Relaxed structures from a DFT study of N on Ge's site next to Sn on Ge's site in Ge (Fd-3m); at the measured lattice

They can include metastable forms, forms that only their symmetry keeps from distorting, and reference structures, such as a clean host or a free molecule. Many lattices were held, and may come from another functional. Learned potentials proposed many of the starting structures, and made any amorphous part.

A supercell with the defect (62 Ge, 1 N and 1 Sn atoms, charge +1), relaxed in r2SCAN:
64
Lattice="-11.3141 0.0001 0 -0.0001 11.3155 0 0 0 -11.3156" pbc="T T T"
Ge -10.763 0.502 -10.764
Ge -1.915 9.352 -10.764
Ge -4.98 0.7 -10.582
Ge -7.811 3.497 -10.6
Ge -2.134 3.557 -10.573
Ge -10.602 6.342 -10.597
Ge -4.918 6.395 -10.61
Ge -7.768 9.177 -10.591
Ge -3.462 10.641 -9.253
Ge -0.738 2.05 -9.249
Ge -6.375 2.117 -9.18
Ge -9.185 4.941 -9.186
Ge -3.537 4.971 -9.179
Ge -6.348 7.774 -9.189
Ge -0.667 7.825 -9.239
Ge -9.241 10.568 -9.235
Ge -7.816 0.708 -7.817
Ge -2.118 0.701 -7.757
Ge -10.606 3.5 -7.817
Ge -4.95 3.534 -7.775
Ge -7.767 6.355 -7.771
Ge -2.118 6.394 -7.808
Ge -10.601 9.182 -7.756
Ge -4.918 9.193 -7.809
Ge -9.177 2.129 -6.388
Ge -3.532 2.121 -6.361
Ge -6.354 4.947 -6.362
Ge -0.698 4.964 -6.38
Ge -9.183 7.771 -6.355
Ge -3.536 7.765 -6.384
Ge -6.379 10.613 -6.382
Ge -0.703 10.6 -6.35
Ge -10.573 0.713 -4.979
Ge -7.774 3.541 -4.956
Ge -2.133 9.159 -4.971
Ge -4.942 0.708 -4.946
Ge -2.122 3.53 -4.943
Ge -10.606 6.402 -4.915
Ge -4.95 6.36 -4.949
Ge -7.809 9.184 -4.912
Ge -0.606 2.155 -3.57
Ge -3.563 10.513 -3.554
Ge -6.354 2.127 -3.542
Ge -3.532 4.949 -3.533
Ge -9.177 4.974 -3.543
Ge -6.374 7.765 -3.531
Ge -0.737 7.835 -3.465
Ge -9.241 10.633 -3.478
Ge -7.763 0.711 -2.126
Ge -4.941 3.53 -2.123
Ge -10.573 3.564 -2.128
Ge -2.117 6.344 -2.114
Ge -7.816 6.402 -2.123
Ge -4.979 9.168 -2.115
Sn -1.957 0.551 -1.964
Ge -10.761 9.348 -1.918
Ge -9.241 2.062 -0.732
Ge -0.703 4.935 -0.699
Ge -6.378 4.967 -0.711
Ge -9.241 7.82 -0.667
Ge -3.46 7.842 -0.738
Ge -6.37 10.602 -0.701
Ge -3.563 2.14 -0.61
N -0.629 10.532 -0.632

A supercell with the defect (62 Ge, 1 N and 1 Sn atoms, charge +1), relaxed in HSE06:
64
Lattice="-11.3141 0.0001 0 -0.0001 11.3155 0 0 0 -11.3156" pbc="T T T"
Ge -10.766 0.491 -10.765
Ge -1.906 9.355 -10.768
Ge -4.977 0.701 -10.586
Ge -7.812 3.495 -10.601
Ge -2.129 3.556 -10.577
Ge -10.604 6.343 -10.599
Ge -4.916 6.395 -10.609
Ge -7.765 9.18 -10.595
Ge -0.736 2.048 -9.255
Ge -3.46 10.639 -9.259
Ge -6.373 2.118 -9.183
Ge -9.188 4.941 -9.19
Ge -3.534 4.968 -9.182
Ge -6.349 7.776 -9.19
Ge -0.668 7.824 -9.238
Ge -9.238 10.567 -9.235
Ge -7.813 0.707 -7.816
Ge -2.123 0.705 -7.763
Ge -10.607 3.497 -7.818
Ge -4.953 3.537 -7.776
Ge -7.774 6.359 -7.774
Ge -2.118 6.391 -7.805
Ge -10.603 9.184 -7.757
Ge -4.916 9.193 -7.809
Ge -9.178 2.126 -6.386
Ge -3.535 2.123 -6.364
Ge -6.36 4.951 -6.365
Ge -0.698 4.961 -6.376
Ge -9.187 7.775 -6.355
Ge -3.534 7.768 -6.381
Ge -6.374 10.611 -6.378
Ge -0.706 10.606 -6.356
Ge -10.577 0.71 -4.977
Ge -7.776 3.541 -4.955
Ge -4.953 6.361 -4.952
Ge -2.128 9.163 -4.97
Ge -4.94 0.709 -4.942
Ge -2.124 3.527 -4.941
Ge -10.606 6.402 -4.912
Ge -7.811 9.186 -4.91
Ge -0.609 2.15 -3.565
Ge -3.555 10.517 -3.55
Ge -6.357 2.126 -3.541
Ge -3.535 4.95 -3.537
Ge -9.178 4.972 -3.54
Ge -6.373 7.768 -3.531
Ge -0.735 7.841 -3.462
Ge -9.247 10.63 -3.474
Ge -7.769 0.711 -2.126
Ge -4.94 3.527 -2.124
Ge -10.577 3.562 -2.125
Ge -2.122 6.349 -2.119
Ge -7.813 6.401 -2.121
Ge -4.976 9.171 -2.116
Sn -1.946 0.54 -1.953
Ge -10.765 9.35 -1.906
Ge -9.247 2.058 -0.729
Ge -0.706 4.941 -0.705
Ge -6.375 4.964 -0.71
Ge -9.238 7.821 -0.665
Ge -3.459 7.846 -0.737
Ge -6.369 10.607 -0.706
Ge -3.555 2.136 -0.614
N -0.623 10.527 -0.625

A supercell with the defect (62 Ge, 1 N and 1 Sn atoms, charge +1), relaxed in PBEsol:
64
Lattice="-11.3141 0.0001 0 -0.0001 11.3155 0 0 0 -11.3156" pbc="T T T"
Ge -10.77 0.488 -10.765
Ge -1.905 9.358 -10.768
Ge -4.979 0.699 -10.586
Ge -7.813 3.493 -10.6
Ge -2.129 3.556 -10.573
Ge -10.607 6.341 -10.599
Ge -4.916 6.394 -10.614
Ge -7.765 9.179 -10.593
Ge -0.733 2.045 -9.257
Ge -3.457 10.644 -9.26
Ge -6.373 2.116 -9.182
Ge -9.187 4.942 -9.189
Ge -3.536 4.97 -9.182
Ge -6.346 7.776 -9.191
Ge -0.668 7.828 -9.239
Ge -9.242 10.566 -9.237
Ge -7.818 0.708 -7.819
Ge -2.12 0.706 -7.759
Ge -10.605 3.495 -7.82
Ge -4.953 3.537 -7.777
Ge -7.771 6.36 -7.775
Ge -2.118 6.391 -7.806
Ge -10.604 9.184 -7.754
Ge -4.915 9.195 -7.811
Ge -9.179 2.126 -6.386
Ge -3.535 2.125 -6.363
Ge -6.359 4.951 -6.365
Ge -0.696 4.961 -6.379
Ge -9.184 7.774 -6.354
Ge -3.534 7.769 -6.382
Ge -6.378 10.613 -6.382
Ge -0.706 10.605 -6.352
Ge -10.574 0.708 -4.975
Ge -7.776 3.541 -4.956
Ge -4.952 6.361 -4.952
Ge -2.129 9.16 -4.969
Ge -4.943 0.709 -4.946
Ge -2.124 3.528 -4.94
Ge -10.606 6.401 -4.915
Ge -7.808 9.183 -4.908
Ge -0.608 2.153 -3.567
Ge -3.557 10.518 -3.552
Ge -6.357 2.126 -3.542
Ge -9.178 4.972 -3.541
Ge -3.535 4.952 -3.535
Ge -6.37 7.767 -3.528
Ge -0.73 7.841 -3.461
Ge -9.247 10.624 -3.471
Ge -7.77 0.711 -2.125
Ge -4.941 3.527 -2.125
Ge -10.573 3.561 -2.123
Ge -2.12 6.349 -2.118
Ge -7.817 6.403 -2.123
Ge -4.976 9.172 -2.113
Sn -1.948 0.543 -1.954
Ge -10.764 9.346 -1.907
Ge -9.249 2.055 -0.723
Ge -0.707 4.938 -0.704
Ge -6.378 4.965 -0.711
Ge -9.239 7.82 -0.664
Ge -3.454 7.851 -0.736
Ge -6.371 10.606 -0.706
Ge -3.559 2.138 -0.612
N -0.626 10.527 -0.631

A supercell with the defect (62 Ge, 1 N and 1 Sn atoms, charge +1), relaxed in RPBE:
64
Lattice="-11.3141 0.0001 0 -0.0001 11.3155 0 0 0 -11.3156" pbc="T T T"
Ge -10.763 0.496 -10.761
Ge -1.912 9.351 -10.763
Ge -4.978 0.698 -10.586
Ge -7.812 3.494 -10.602
Ge -2.128 3.555 -10.574
Ge -10.606 6.341 -10.599
Ge -4.916 6.395 -10.614
Ge -7.766 9.18 -10.594
Ge -0.731 2.046 -9.255
Ge -3.459 10.638 -9.259
Ge -6.372 2.117 -9.182
Ge -9.187 4.941 -9.189
Ge -3.536 4.969 -9.182
Ge -6.347 7.776 -9.191
Ge -0.671 7.825 -9.237
Ge -9.24 10.569 -9.234
Ge -7.816 0.707 -7.818
Ge -2.121 0.705 -7.761
Ge -10.608 3.495 -7.819
Ge -4.953 3.537 -7.777
Ge -7.772 6.36 -7.775
Ge -2.116 6.391 -7.805
Ge -10.604 9.185 -7.754
Ge -4.915 9.197 -7.81
Ge -9.178 2.126 -6.386
Ge -3.535 2.124 -6.363
Ge -6.36 4.951 -6.365
Ge -0.696 4.961 -6.378
Ge -9.185 7.774 -6.354
Ge -3.535 7.768 -6.382
Ge -6.377 10.612 -6.381
Ge -0.707 10.605 -6.352
Ge -10.574 0.707 -4.977
Ge -7.776 3.541 -4.956
Ge -4.952 6.362 -4.952
Ge -2.128 9.161 -4.969
Ge -4.942 0.708 -4.945
Ge -2.124 3.529 -4.942
Ge -10.608 6.402 -4.913
Ge -7.808 9.186 -4.909
Ge -0.608 2.155 -3.569
Ge -3.558 10.519 -3.553
Ge -6.358 2.126 -3.541
Ge -9.178 4.972 -3.541
Ge -3.535 4.951 -3.536
Ge -6.37 7.767 -3.53
Ge -0.729 7.84 -3.461
Ge -9.247 10.622 -3.472
Ge -7.77 0.711 -2.126
Ge -4.941 3.528 -2.123
Ge -10.573 3.562 -2.122
Ge -2.121 6.349 -2.118
Ge -7.815 6.402 -2.121
Ge -4.976 9.172 -2.113
Sn -1.95 0.548 -1.961
Ge -10.759 9.344 -1.913
Ge -9.248 2.056 -0.722
Ge -0.707 4.938 -0.704
Ge -6.377 4.964 -0.71
Ge -9.238 7.819 -0.667
Ge -3.457 7.848 -0.733
Ge -6.371 10.606 -0.706
Ge -3.559 2.139 -0.615
N -0.627 10.528 -0.629
